1. rhombohedral antimony telluride, interstitial Mn atom (Mn_i): HSE (remark: this charge state isn't settled) distance from the Mn atom to its nearest neighbour, Te (charge +2) 2.88 Å